DFT results

crystal, symmetry, case, functional, remark, result
orthorhombic ordered Sc₀.₄In₀.₆N, Imm2, -, DFT (r2SCAN), doubtful, hole mass (harmonic mean over directions) 0.718 m_e
orthorhombic YLa₂C₃O₉F₃, Amm2, -, DFT (LDA), doubtful, hole mass (harmonic mean over directions) 2.258 m_e
orthorhombic tin germanide SnGe₅, Imm2, +3% equibiaxial strain in (010), DFT (r2SCAN), -, lowest optical phonon at the zone centre (negative if imaginary) 68.29 cm⁻¹
tetragonal Zr₂N₂O, I4/mmm, -, DFT (PBEsol), -, volume 17.5 Å³/atom